triclinic CCl<sub>4</sub>CuGaO (#2) / r2SCAN+rVV10 / electron density of states mass 3.4 m_e / effective density of conduction states at 300 K 1.6e+20 per cm³ / distance to the next conduction band 0.02 eV / hole mass 19 m_e / hole density of states mass 15 m_e / effective density of valence states at 300 K 1.5e+21 per cm³
orthorhombic O<sub>3</sub>Rb<sub>2</sub>Ti (#64) / r²SCAN / mean Bader basin volume (Rb) 26.7 Å³ / mean Bader basin volume (Ti) 8.5 Å³ / mean Bader basin volume (O) 19.2 Å³
tetragonal SbTeY (#129) / r2SCAN+rVV10 / elastic constant (C11) 121 GPa / elastic constant (C12) 61.6 GPa / elastic constant (C13) 32.1 GPa / elastic constant (C33) 115 GPa / elastic constant (C44) 18.6 GPa / elastic constant (C66) 71.7 GPa
tetragonal AsIrLa (#109) / r²SCAN / states at the Fermi level 0.52 per eV per atom
tetragonal AuCuO<sub>2</sub> (#98) / r²SCAN / electrons per atom (filled shells, Cu 3d) 9.4 / band centre from the Fermi level (filled shells, Cu 3d) -2.72 eV / electrons per atom (filled shells, Au 5d) 9.1 / band centre from the Fermi level (filled shells, Au 5d) -4.88 eV / electrons per atom (filled shells, O 2p) 5.0 / band centre from the Fermi level (filled shells, O 2p) -5.55 eV
orthorhombic Ni<sub>2</sub>P<sub>3</sub>Ti<sub>4</sub> (#38) / r²SCAN / unscreened plasma energy of free electrons 2.04 eV / least unscreened plasma energy over polarisations 1.61 eV / lowest plasmon 20.70 eV / sunlight absorbed by an opaque piece 45 % / daylight through a 10 nm film 25 % / width of hyperbolic range 0.00 eV
orthorhombic Ca<sub>2</sub>CuInRh (#44) / r²SCAN / computed band gap 0.00 eV
CdMoPoO6 (P-42_1m) / r2SCAN+rVV10 shifted to the HSE06 gap / refractive index at 589 nm (across c) 2.30 / refractive index at 589 nm (along c) 2.20
PdCuAs6 (C2/m) / r²SCAN / mean Bader basin volume (Pd) 18.1 Å³ / mean Bader basin volume (Cu) 13.0 Å³ / mean Bader basin volume (As) 21.3 Å³
tetragonal FeNi<sub>4</sub>Ti<sub>5</sub> (#123) / r²SCAN / bulk modulus 150 GPa
monoclinic S<sub>6</sub>Ta<sub>2</sub>Ti (#12) / r2SCAN+rVV10 / states at the Fermi level 0.41 per eV per atom
monoclinic F<sub>6</sub>Hg<sub>3</sub>O<sub>2</sub>V (#12) / r2SCAN+U+rVV10 / formation energy -1.89 eV/atom
Rb10Au4S (R-3m) / r²SCAN / mean Bader charge (Rb) 0.68 e / mean Bader charge (Au) -1.27 e / mean Bader charge (S) -1.58 e
hexagonal CoGeSc (#189) / r²SCAN / unscreened plasma energy of free electrons 2.45 eV / lowest plasmon 17.06 eV / sunlight absorbed by an opaque piece 50 % / daylight through a 10 nm film 24 % / mean interband ε2 from 800 to 2500 nm 21
orthorhombic Br<sub>6</sub>NaO<sub>2</sub>U<sub>2</sub> (#71) / r2SCAN+rVV10 / mean Bader charge (Na) 0.91 e / mean Bader charge (U) 2.49 e / mean Bader charge (O) -1.12 e / mean Bader charge (Br) -0.61 e
Cu2HfSeS2 (C2/m) / r²SCAN / bulk over shear modulus 2.38 / longitudinal sound speed 3.79 km/s / transverse sound speed 1.97 km/s / mean sound speed 2.20 km/s / Debye temperature 245 K / minimum lattice thermal conductivity 0.60 W/(m K)